First-principles data

formula; case; theory; remark; switching-induced shift of the electron injection barrier (P away from minus toward the electrode) [eV]
polar Pca2_1 Hf0.5Zr0.5O2(001) slab between the (110) faces of two molybdenum electrodes shorted together; 8 cation planes thick, ordered alloy, bcc Mo strained to fit the film, abrupt single-domain model, polarization counted from cubic fluorite, with 1/2 F added for each outermost cation at its top interface, at the top electrode; TASK on r2SCAN+rVV10 geometries; "the same calculation in r2SCAN+rVV10 missed its lab check; includes any change in the interface's bonding"; -0.53
TiN/o-Hf0.5Zr0.5O2/TiN stack in short circuit ((001)-oriented Pca2_1 film, N-terminated (111) electrodes); 8 cation planes thick, ordered alloy, rock-salt TiN strained to fit the film, abrupt single-domain model, polarization counted from cubic fluorite, with 1/2 O added and 1/2 H added for each outermost cation at its top interface, at the top electrode; RPBE on r2SCAN+rVV10 geometries; "the same calculation in r2SCAN+rVV10 missed its lab check; an electrode reconstructed; includes any change in the interface's bonding"; 0.81